Calculated properties

NaSr2OsO6 [P-1] by hybrid DFT (HSE06) → theoretical band gap E$_{g}$ 0.75 eV
WIrB$_{4}$ [P$\bar{6}$m2] by DFT (r2SCAN) → theoretical band gap E$_{g}$ 0.00 eV